Simulation summary

* GaSi2AsTe6 (R3), temperature: 600, bands: hse06, carriers: holes, doping: 19: strained cells' stresses (r²SCAN+rVV10) longitudinal elastic constant cl (input to AMSET) 51 GPa
* Na4Ca4Mn8Sn3Sb5 (P4mm), double counting: fixed, bands: r2scan, kelvin: 600: r²SCAN+DMFT at 600 K with a fixed double counting, paramagnetic, with an assumed rate for phonons electrical resistivity at 600 K from dynamical mean-field theory 1371 μΩ cm, DMFT thermopower in the paramagnetic state at 600 K -30 μV K⁻¹
* AgMgBeAlTe4 (I-4): DFT-HSE06 calculated VBM–CBM gap 2.86 eV
* Ba2PbInO6 (C2/m): r²SCAN+rVV10 transparency bandwidth above the lowest plasmon energy 0.14 eV, width of the spectral range with hyperbolic behavior 0.00 eV, C*ab 6, L* 35, CIE a* -3, b* component in CIE L*a*b* color space -6
* Li2MgNiO4 (121) surface (P2/c), spin polarization neglected: DFT-r2SCAN surface energy per unit area 1.15 J m⁻²
* Ir2Pt3P10 (100) surface (P21/c): DFT-r2SCAN (remark: may be polar) surface energy per unit area 1.47 J m⁻²
* Cu2CdGeTe2S2 (C2): DFT-r2SCAN D_calc 5.48 g cm⁻³, energy relative to competing phases 41 meV atom⁻¹, cohesive energy 3.24 eV/atom
* CaSb2O4 (C2/m), gap: HSE06, wavelength: 193, period: 100, width: 30, height: 150: Meep, on r²SCAN with the gap of HSE06 wire-grid PER at 193 nm 33.8 dB, wire-grid transmission for the passed polarisation at 193 nm 30 %
* Zn5Be4Fe3Si6O24 (P1): r²SCAN+U heat of formation -2.54 eV/atom
* Ag2Au3In (R32): DFT-r2SCAN bulk modulus B 120 GPa
* Gd2Fe3Ni7 (011) surface (Cmmm): DFT-r2SCAN surface energy per unit area 2.07 J m⁻²
* Ho2ZnIn3 (P3m1): DFT-r2SCAN net transport spin polarization along the majority-spin direction 0.00 %, minimum plasma frequency over all directions 1.45 eV, largest principal value of the plasma frequency tensor 3.65 eV, ρλ product 26.6 10⁻¹⁶ Ω m², product of bulk resistivity and mean free path along the most favourable axis 19.8 10⁻¹⁶ Ω m², worst-axis ρλ product 86.8 10⁻¹⁶ Ω m²